First-principles data

Within r2SCAN with HSE06 band edges, the S vacancy in tetragonal ordered MgSe<sub>0.2</sub>S<sub>0.8</sub> in I4/mmm, No. 139 (site 4e at 0 0 0.1) (remark: further charges may be stable) is found to have a zero phonon line (hole capture at charge +1) of 2.23 eV, a relaxation energy (hole capture at charge +1) of 0.78 eV, a mean phonon energy (hole capture at charge +1) of 35 meV, a lower bound on the Huang Rhys factor (hole capture at charge +1) of 22.2, a classical barrier to nonradiative capture (hole capture at charge +1) of 0.68 eV and an emission peak if radiative (hole capture at charge +1) of 1.45 eV.
monoclinic Cu<sub>2</sub>Ti<sub>3</sub>O<sub>8</sub>(110) surface in C2/m, No. 12 (O-terminated, with O and Cu beneath, from the bulk band edges) was studied in HSE06 hybrid DFT, where its ionization potential equals 8.36 eV.
O migration by the vacancy mechanism in Ca3Ga2O6 in I4/mmm (charge: -2, path: the easiest) was studied in r2SCAN on a learned potential's paths, where its migration barrier equals 0.48 eV.
Within DD-RSH-CAM, N vacancy in Cs(NH3)NH2 in Pnma (site 4c at 0.49 0.25 0.74) (remark: further charges may be stable) is found to have a transition level above valence band (+1/0) of 5.87 eV and a transition level below conduction band (+1/0) of 0.12 eV.